wurtzite GaN in P6₃mc, hexagonal, F substitutional on N, charge +1, spin 1/2, about Cs symmetry, nucleus: Ga with 3 N at 1.95 Å, with the most spin by DD-PBE0 on HSE06 geometries (remark: this charge is never the stable one) → ⁶⁹Ga quadrupole coupling constant 32.2 MHz, net spin within the atom's Voronoi cell 0.347 electrons
ZnGaInO₄ in P2/m, monoclinic, Ga–N defect pair (Ga_{Zn}–N_{O}), Ga and Zn ordered in rows, charge +1, spin 1/2, on the O site with 2 Ga and 2 Zn at a mean 2.03 Å, about Cs symmetry, nucleus: Ga with 3 O at 1.86 to 1.91 Å and 1 N at 1.93 Å, part of the defect, 1.93 Å from the atom with the most spin by DD-PBE0 on HSE06 geometries → ⁶⁹Ga quadrupole coupling constant 18.2 MHz, net spin within the atom's Voronoi cell -0.006 electrons
monoclinic Ga₂O₃, As substitutional on O, charge +2, spin 1/2, on the O site with 3 Ga at a mean 1.91 Å, about C1 symmetry, nucleus: Ga with 5 O at 1.91 to 2.07 Å and 1 As at 2.48 Å, 2.48 Å from the atom with the most spin by r2SCAN on HSE06 geometries (remark: this charge is never the stable one) → ⁶⁹Ga quadrupole coupling constant -11.3 MHz, net spin within the atom's Voronoi cell 0.063 electrons